Calculated properties

- (CH3)2NNH2 adsorbed on the (110) face of molybdenum already covered with 2.3 cyclopentadienyl ligands per square nanometer, 1.75 nm² surface supercell: rev-vdW-DF2 shortest adsorbate-to-substrate N–Mo bond distance 2.28 Å, max. C-N bond length (adsorbate) 1.48 Å, internal N-N bond length of the adsorbate 1.46 Å